- TiF in R-3m, #166: HSE06+D3(BJ) volume 12.5 Å³/atom
- Bi2In6SbTe2Se in Cm, #8: PBEsol volume 28.3 Å³/atom